Computed values

crystal & symmetry & case & method & remark & result & observed \\
\hline
SrCrO2 & P4/mmm & - & r2SCAN+U & - & maximum local moment m$_{max}$ 2.82 μB; saturation magnetization 0.00 T; FM stabilisation energy against the most favourable competing order -265 meV per magnetic atom & - \\
O$_{6}$Rh$_{2}$W & Pbcn & - & Boltzmann equation in r2SCAN+U & - & κ$_{C}$/(κ$_{P}$ + κ$_{C}$) at room temperature (r2SCAN+U phonon BTE) 2.00 %; ratio of maximum to minimum directional lattice thermal conductivity at room temperature from the Boltzmann transport equation with r2SCAN+U 1.60; r2SCAN+U BTE phonon thermal conductivity κ$_{ph}$ in the direction of poorest heat conduction at room temperature 14.83 W/(m K); mean fractional linewidth ⟨Γ/ω⟩ at room temperature from the r2SCAN+U phonon Boltzmann equation 0.70 %; average lattice thermal conductivity at room temperature (r2SCAN+U) 19.5 W/(m K) & - \\
Al$_{3}$Ga$_{2}$O$_{11}$PbTa & P6$_{3}$mc & - & r2SCAN & - & compression modulus 170 GPa & - \\
Sn3Ge5Si2O20 & P2 & - & HSE06 & - & computed band gap E$_{g}$ 3.72 eV & - \\
AlLa$_{3}$Te$_{6}$ & Cmc2$_{1}$ & - & r2SCAN & - & ρ$_{calc}$ 5.50 g/cm^3; energy relative to competing phases 17 meV/atom; cohesive energy per atom 4.44 eV atom⁻¹ & - \\
CGaGeN & P3m1 & - & HSE06 & - & computed minimum direct energy gap 3.06 eV; computed electronic band gap E$_{g}$ with SOC included 3.04 eV & - \\
Ag2Hg2GaAsSe6 & Cm & - & BEEF-vdW & - & ΔE$_{f}$ -0.18 eV atom⁻¹ & - \\
Al$_{3}$H$_{2}$O$_{6}$Pd & P$\bar{3}$m1 & - & r2SCAN & the magnetic order is undecided & net magnetization 0.01 Bohr magnetons per atom & - \\
As$_{4}$CuGaGeSi & I$\bar{4}$ & - & HSE06 & - & computed minimum direct energy gap 1.07 eV; ρ$_{calc}$ 5.11 g/cm^3; energy relative to competing phases -3 meV/atom & - \\
HfTaSb & Pnma & - & r2SCAN & - & compression modulus 155 GPa & - \\
epsilon-OTi & - & - & r2SCAN, Reuss's bound at 300 K & - & bulk modulus in the Reuss approximation at room temperature from the r2SCAN meta-GGA 223.7 GPa & - \\
GeAs2Se4 & R-3m & - & r2SCAN+rVV10 & - & ρ$_{calc}$ 5.63 g/cm^3; energy relative to competing phases 73 meV/atom; cohesive energy per atom 3.12 eV atom⁻¹ & - \\
Hf$_{2}$O$_{6}$Ti & Pbcn & - & HSE06 & - & computed minimum direct energy gap 5.15 eV; computed electronic band gap E$_{g}$ with SOC included 5.12 eV & - \\
Ca$_{2}$Ga$_{2}$O$_{5}$ & Pbcm & - & HSE06 & - & computed band gap E$_{g}$ 4.02 eV & - \\
cubic ErTaRu$_2$ & Fm-3m, No. 225 & (111) slab & r2SCAN & - & E$_{surf}$ 2.41 J/m2 & - \\
Al$_{2}$BiInSb$_{2}$ & P3m1 & - & r2SCAN+rVV10 & - & average volume per atom 31.8 Å3/atom & - \\
Ba$_{2}$O$_{6}$TaZn (311) surface & Fm$\bar{3}$m & - & r2SCAN+rVV10 & - & E$_{surf}$ 1.03 J/m2 & - \\
BaS$_{2}$Sn$_{2}$ & P$\bar{3}$m1 & - & r2SCAN+rVV10 & - & ΔE$_{f}$ -1.13 eV atom⁻¹ & - \\
Ti5Si3 & I4/mcm & - & PBEsol & - & ρ$_{calc}$ 4.53 g/cm^3; energy relative to competing phases 23 meV/atom; DOS at E$_{F}$ 0.65 per eV per atom & Ti5Si3 (P63/mcm): density = 4.3 g/cm³ \\
GaNbZn$_{2}$ & Cmcm & - & r2SCAN & - & ρ$_{calc}$ 8.00 g/cm^3; energy relative to competing phases 157 meV/atom; cohesive energy per atom 3.21 eV atom⁻¹; DOS at E$_{F}$ 0.22 per eV per atom & - \\
GeMnO$_{5}$Ti (110) surface & Pnnm & - & r2SCAN+U & - & E$_{surf}$ 0.70 J/m2 & - \\
Be$_{3}$Ru (001) surface & Pmmn & - & r2SCAN & - & E$_{surf}$ 2.00 J/m2 & - \\
Ga$_{6}$Lu$_{7}$O$_{24}$RbSi$_{2}$ (10$\bar{1}$) surface & C2 & - & r2SCAN & - & E$_{vac}$ − E$_{VBM}$ 6.24 eV & - \\
Mg$_{2}$Re$_{4}$Si$_{5}$ (101) surface & Ibam & - & r2SCAN & - & E$_{surf}$ 1.74 J/m2 & - \\